Formula & System & Theory & d(W–Br) for the bond broken by the reaction [angstrom] & Bond order (Mayer) of the W–Br bond broken on going from reactants to products & d(Al–C) for the bond broken by the reaction [angstrom] & Bond order (Mayer) of the Al–C bond broken on going from reactants to products & Tungsten–carbon distance for the bond that the reaction forms [angstrom] & MBO of the W–C bond that forms in the reaction \\
\hline
intermediate in the gas-phase exchange of ligands between W(CH₃)₃Br₂ and Al(CH₃)₃ to give W(CH₃)₄Br and Al(CH₃)₂Br & doublet, with both the old and the new bonds & ωB97X-V & 2.85 & 0.43 & 2.19 & 0.48 & 2.27 & 0.73 \\